gaseous Zr(NH2)3(NMe2) (name: triamido(dimethylamido)zirconium) was studied in CCSD(T)//ωB97X-D3(BJ) (remark: not checked against measurements; more diffuse functions might bind the anion more; the ion is at best metastable), where its adiabatic electron affinity E_ea equals -0.48 eV and its vertical photodetachment energy of the anion equals 0.17 eV.

gaseous LaH(iPr) (name: hydrido(isopropyl)lanthanum) was studied in ωB97M-V//ωB97X-D3(BJ) (remark: not checked against measurements), where its adiabatic EA (anion rearranges during geometry optimization) equals 0.56 eV.

gaseous SnH3(NHtBu) (name: (tert-butylamido)trihydridotin) was studied in CCSD(T)//ωB97X-D3(BJ) (remark: not checked against measurements; the ion is at best metastable), where its adiabatic electron affinity E_ea equals -0.30 eV and its vertical photodetachment energy of the anion equals 1.06 eV.

gaseous MoCl2(NCMe) (name: (acetonitrile)dichloromolybdenum) was studied in B2GP-PLYP-D3(BJ)//ωB97X-D3(BJ) (remark: not checked against measurements; a ground state's spin is unsure; the ion may have a lower form), where its adiabatic electron affinity E_ea equals 1.62 eV.

gaseous Cr(CO)5(NCMe) (name: (acetonitrile)pentacarbonylchromium) was studied in B2GP-PLYP-D3(BJ)//ωB97X-D3(BJ) (remark: not checked against measurements; the ion may have a lower form; spin-contaminated), where its AEA (anion consists of loosely bound fragments) equals 0.59 eV.